* SnNi2Pd (space group No. 123): LDA (VWN) average v_F 1.614 10⁵ m/s